Computed values

HSE06 predicts that NaGaGeSe3S (P1) has a mixing energy relative to NaGaGeS4 and NaGaGeSe4 in the I-4 structure of 0.811 meV/atom.